First-principles data

| formula | space group | system | method | remark | result | observed |
|---|---|---|---|---|---|---|
| pyrite-type iridium disulphide | - | Nb replacing Ir, 1 in every 8 substituted | DFT-PBE | - | substitution energy E_sub -1.82 eV | - |
| monoclinic RhRu(001) surface | C2/m, #12 | 13.8-Å-thick slab | DFT-PBE | - | avg. NN distance rNN 2.637 Å; slab thickness between the outermost nuclei 12.50 Å; smallest interatomic separation 2.589 Å | - |
| pyrite-type platinum diantimonide(001) surface | Pa3̄, #205 | 6.5-Å-thick slab | DFT-PBEsol | - | avg. NN distance rNN 2.589 Å; slab thickness between the outermost nuclei 4.536 Å; smallest interatomic separation 2.588 Å | - |
| Cd2SbPS6 | Cm | sheet, 1 layer | PET-MAD-S 1.6+D3(BJ) (machine-learned potential) | - | energy of cleavage 0.30 J m-2 | - |
| trigonal CN₂Nb₂W(112̄0) surface | P3m1, #156 | 7.4-Å-thick slab | PET-OMAD-S (machine-learned potential) | - | surface energy 3.09 J m-2 | - |
| 4H-carborundum(101̄0) surface | - | film thickness: 5.3 Å, termination: H | HSE06@PBE | - | calculated minimum direct band gap 4.215 eV | bulk SiC (3C, F-43m): smallest direct gap = 6.0 eV (298 K) |
| trigonal ClMg₂P(112̄0) surface | P3m1, #156 | 4.0-Å-thick slab | PET-MAD-S 1.6 (machine-learned potential) | - | surface energy 0.54 J m-2 | - |
| monoclinic Al₄Co₃(001) surface | C2/m, #12 | 13.5-Å-thick slab | DFT-PBE | - | WF 3.99 eV | - |
| tetragonal AgIO₄ | I4̄2m, #121 | Se replacing I, 1 in every 4 substituted | r2SCAN+D3(BJ) | doubtful | total spin magnetic moment of the cell 0.999 μ_B; largest on-site spin moment 0.174 μ_B | - |
| In3GaSe3S | Pm | sheet, 1 layer | r2SCAN+D3(BJ) | doubtful | hole eff. mass (directional harmonic avg.) 5.926 m_e | - |
| orthorhombic MgPbS₂(010) surface | Pmmn, #59 | 17.1-Å-thick slab | DFT-PBE | - | electron affinity (EA) 3.15 eV | - |
| AgI | Fm-3m | Ca substituting for Ag, 1 in 16 | DFT (LDA) | - | unit-cell parameter a 5.935 Å; average bond length at the dopant site (6 nearest neighbors) 3.038 Å; relative change in volume per atom 1.471 % | - |